Simulation summary

Within harmonic transition-state theory on rev-vdW-DF2, the reaction BH3* → BH2* + H* on Ir(111) precovered with 2.5 Me-amd per nm² (1.61 nm² cell, Me-amd: N,N'-dimethylacetamidinate) (remark: this method missed its lab check on clean surfaces' barriers; no saddle was found on the path; further bonds break past the saddle) is found to have a log10 of the forward rate constant in s⁻¹ (200 °C) of 12.9, a log10 of the forward rate constant in s⁻¹ (300 °C) of 13.1, a log10 of the forward rate constant in s⁻¹ (400 °C) of 13.1 and a log10 of the backward rate constant in s⁻¹ (300 °C, per site at unit coverages) of 13.1.

the reaction HCOOH* → COOH* + H* on Ru(0001) precovered with 1.3 dmpd per nm² (1.59 nm² cell, dmpd: 2,4-dimethylpentadienyl) was studied in harmonic transition-state theory on r²SCAN+rVV10//rev-vdW-DF2 (remark: the same calculation in rev-vdW-DF2 missed its lab check on clean surfaces' barriers; the saddle has no imaginary mode on a rigid slab), where its log10 of the forward rate constant in s⁻¹ (200 °C) equals 11.0, its log10 of the forward rate constant in s⁻¹ (300 °C) equals 11.2, its log10 of the forward rate constant in s⁻¹ (400 °C) equals 11.4 and its log10 of the backward rate constant in s⁻¹ (300 °C, per site at unit coverages) equals 2.0.

Within harmonic transition-state theory on optB88-vdW//rev-vdW-DF2, the reaction cyclo[CCHCHCHCH]* → CHCHCHCHC* on Al/Cu-terminated θ-CuAl2(101) (remark: the same calculation in rev-vdW-DF2 missed its lab check on barriers) is found to have a log10 of the forward rate constant in s⁻¹ (200 °C) of -4.3, a log10 of the forward rate constant in s⁻¹ (300 °C) of -1.3, a log10 of the forward rate constant in s⁻¹ (400 °C) of 0.9 and a log10 of the backward rate constant in s⁻¹ (300 °C) of 3.7.

Within harmonic transition-state theory on r²SCAN+rVV10//rev-vdW-DF2, the reaction Ni(Cp)* + H* → Ni* + CpH* on Ni/Si-terminated NiSi(010) (axes b < a < c) (remark: the same calculation in rev-vdW-DF2 missed its lab check on barriers; the surface itself rearranges; the saddle is only one stage's, and another may be higher; DFT didn't follow the whole path) is found to have a log10 of the forward rate constant in s⁻¹ (200 °C, per site at unit coverages) of 2.5, a log10 of the forward rate constant in s⁻¹ (300 °C, per site at unit coverages) of 4.2, a log10 of the forward rate constant in s⁻¹ (400 °C, per site at unit coverages) of 5.5 and a log10 of the backward rate constant in s⁻¹ (300 °C, per site at unit coverages) of 3.5.

CHOH* → CH* + OH* on Rh(100) was studied in harmonic transition-state theory on RPBE//rev-vdW-DF2, where its log10 of the forward rate constant in s⁻¹ (200 °C) equals 6.0, its log10 of the forward rate constant in s⁻¹ (300 °C) equals 7.2, its log10 of the forward rate constant in s⁻¹ (400 °C) equals 8.0 and its log10 of the backward rate constant in s⁻¹ (300 °C, per site at unit coverages) equals 0.2.

the reaction Al(CH3)2Cl* → Al(CH3)2* + Cl* on Al-terminated RuAl(100) precovered with 1.9 dmbd per nm² (1.61 nm² cell, dmbd: 2,3-dimethylbutadiene) was studied in harmonic transition-state theory on r²SCAN+rVV10//rev-vdW-DF2 (remark: the same calculation in rev-vdW-DF2 missed its lab check on clean surfaces' barriers; the barrier may be too high, as the path starts above the reactants' lowest state; the saddle has no imaginary mode on a rigid slab; may be too fast, as any rise to the separated fragments isn't counted), where its log10 of the forward rate constant in s⁻¹ (200 °C) equals 3.5, its log10 of the forward rate constant in s⁻¹ (300 °C) equals 5.2, its log10 of the forward rate constant in s⁻¹ (400 °C) equals 6.4 and its log10 of the reaction probability per collision from the gas (300 °C, if the layer doesn't block it) equals 0.0.

the reaction CNH* → NH* + C* on Al/Cu-terminated η2-CuAl(001) (axes b < c < a) was studied in harmonic transition-state theory on RPBE//rev-vdW-DF2 (remark: the surface itself rearranges), where its log10 of the forward rate constant in s⁻¹ (200 °C) equals 1.1, its log10 of the forward rate constant in s⁻¹ (300 °C) equals 3.3, its log10 of the forward rate constant in s⁻¹ (400 °C) equals 4.7 and its log10 of the backward rate constant in s⁻¹ (300 °C, per site at unit coverages) equals -0.3.

the reaction AlH(Me-amd)* → AlH* + Me-amd* on Al-terminated NiAl(100) (Me-amd: N,N'-dimethylacetamidinate) was studied in harmonic transition-state theory on optB88-vdW//rev-vdW-DF2 (remark: the same calculation in rev-vdW-DF2 missed its lab check on barriers), where its log10 of the forward rate constant in s⁻¹ (200 °C) equals 6.1, its log10 of the forward rate constant in s⁻¹ (300 °C) equals 7.5, its log10 of the forward rate constant in s⁻¹ (400 °C) equals 8.5 and its log10 of the backward rate constant in s⁻¹ (300 °C, per site at unit coverages) equals 4.6.